Calculated properties

crystal  system  method  remark  ensemble average of the mean ¹¹⁵In C_Q magnitude over 7 quenched structures [MHz]  average absolute indium-115 quadrupole coupling constant C_Q (smallest of 7 quenched samples) [MHz]  mean absolute ¹¹⁵In quadrupolar coupling constant C_Q (maximum of 7 quenched samples) [MHz]  1σ sample-to-sample spread in the mean absolute ¹¹⁵In quadrupolar coupling constant C_Q across 7 quenched samples [MHz]
amorphous In-Ga-Zn oxide (In:Ga:Zn = 4:1:1)  defect-free  LAK on r²SCAN geometries  such values missed their lab check, which had only other elements; a learned potential made the glass  197  182  211  10